Simulation summary

Task: estimate the DFT (PBEsol) result for NaSr₆O₆F (R3̄, no. 148).
Answer: magnetic moment 0.0 Bohr magnetons per atom

Q: What does r2SCAN meta-GGA give for NbAu₂ (I4/mmm, no. 139) (remark: with spin-orbit coupling)?
A: The energy relative to competing phases is 39 meV/atom.

Task: estimate the r²SCAN+rVV10 result for Y₅Rh₂Pt₂ (Pnma, no. 62).
Answer: volumetric mass density 8.58 g/cm^3, energy relative to competing phases 10 meV/atom, cohesive energy E_c 6.04 eV atom⁻¹ and DOS at E_F 0.57 per eV per atom

Q: What does r2SCAN meta-GGA give for L12 AgAu₃?
A: The B_0 is 140 GPa.

Q: What does r2SCAN meta-GGA give for W₄Si₈N₁₆F (P6̄m2, no. 187)?
A: The formation enthalpy is -1.1 eV atom⁻¹.

Q: What does r2SCAN meta-GGA give for Ti₁₈Al₅Sn₇N₉ (Amm2, no. 38)?
A: The B_0 is 144 GPa.

Task: estimate the r2SCAN meta-GGA result for a neutral V vacancy in TiV2O7 (Pa-3).
Answer: vacancy-induced change in total magnetic moment 1 Bohr magnetons

Q: What does the study of adsorption in HSE06 (starting from r²SCAN+rVV10's structures) give for ZnTe(210) (slab: large)?
A: The CO adsorption energy (HSE06) is -0.18 eV.